Calculated properties

1. triclinic Ca2La2MgTi3O12 in P1: r²SCAN shear modulus of elasticity 92 GPa, elastic modulus 231 GPa
2. tetragonal HfMn3Pd12 in P4/mmm: r²SCAN shear modulus of elasticity 63 GPa, elastic modulus 168 GPa
3. trigonal AgSn2Te3 in P-3m1: r²SCAN shear modulus of elasticity 18 GPa, elastic modulus 49 GPa
4. Ca4OsN4 in P-1: r²SCAN shear modulus of elasticity 52 GPa, elastic modulus 132 GPa
5. C14 TiZn2 in P63/mmc: r²SCAN shear modulus of elasticity 79 GPa, elastic modulus 194 GPa
6. cubic ZnIn5S8 in F-43m: r2SCAN+rVV10 shear modulus of elasticity 19 GPa, elastic modulus 52 GPa
7. rhombohedral RaMg2(AsO4)2 in R-3: r²SCAN shear modulus of elasticity 47 GPa, elastic modulus 114 GPa
8. orthorhombic Ca2ZrO4 in Pbam: r²SCAN shear modulus of elasticity 74 GPa, elastic modulus 187 GPa
9. orthorhombic CaAg2 in Imma: r²SCAN shear modulus of elasticity 17 GPa, elastic modulus 47 GPa
10. rhombohedral Bi2GeTe4 in R-3m: r2SCAN+rVV10 shear modulus of elasticity 22 GPa, elastic modulus 54 GPa
11. monoclinic K2MoO4 in C2/m: r2SCAN+rVV10 shear modulus of elasticity 12 GPa, elastic modulus 31 GPa
12. HfZr2Se6 in P-3m1: r2SCAN+rVV10 shear modulus of elasticity 24 GPa, elastic modulus 59 GPa
13. Cd(OH)Cl in P-3m1: r2SCAN+D4 shear modulus of elasticity 14 GPa, elastic modulus 37 GPa
14. hexagonal YMgPd in P-62m: r²SCAN shear modulus of elasticity 18 GPa, elastic modulus 51 GPa
15. ScCrC2 in P63/mmc: r²SCAN shear modulus of elasticity 140 GPa, elastic modulus 338 GPa
16. Ti3Cu4Al2 in P-3m1: r²SCAN shear modulus of elasticity 65 GPa, elastic modulus 168 GPa
17. CrB-type YCo: r²SCAN shear modulus of elasticity 31 GPa, elastic modulus 81 GPa
18. Na2Ge(OH)6 in R-3: r2SCAN+rVV10 shear modulus of elasticity 25 GPa, elastic modulus 62 GPa
19. rhombohedral HfZr4C5 in R-3m: r²SCAN shear modulus of elasticity 176 GPa, elastic modulus 422 GPa
20. tetragonal KAu3Cd4 in P4/mmm: r²SCAN shear modulus of elasticity 9 GPa, elastic modulus 27 GPa
21. monoclinic LaGaSe2 in Pm: r²SCAN shear modulus of elasticity 38 GPa, elastic modulus 95 GPa
22. 1T-SiS2: r²SCAN shear modulus of elasticity 25 GPa, elastic modulus 60 GPa
23. Aurivillius-phase CaBi2Ta2O9 in Cmc21: r2SCAN+rVV10 shear modulus of elasticity 68 GPa, elastic modulus 162 GPa
24. tetragonal ZrSn2O6 in P42/mnm: r²SCAN shear modulus of elasticity 97 GPa, elastic modulus 252 GPa
25. cubic Zr2NiRu in Fm-3m: r²SCAN shear modulus of elasticity 48 GPa, elastic modulus 132 GPa
26. tetragonal Sc2TeO6 in P42/mnm: r²SCAN shear modulus of elasticity 96 GPa, elastic modulus 247 GPa
27. orthorhombic CuGeO3: r2SCAN+U+rVV10 shear modulus of elasticity 35 GPa, elastic modulus 89 GPa
28. monoclinic K2TlGdI6 in C2: r2SCAN+rVV10 shear modulus of elasticity 4 GPa, elastic modulus 10 GPa
29. tetragonal Pd2SeS in P-4m2: r²SCAN shear modulus of elasticity 17 GPa, elastic modulus 48 GPa
30. hexagonal Mg5Pd2 in P63/mmc: r²SCAN shear modulus of elasticity 27 GPa, elastic modulus 72 GPa
31. orthorhombic Er4HgS2 in Cmcm: r²SCAN shear modulus of elasticity 40 GPa, elastic modulus 105 GPa
32. Li2TcF6 in P42/mnm: r²SCAN shear modulus of elasticity 30 GPa, elastic modulus 76.5 GPa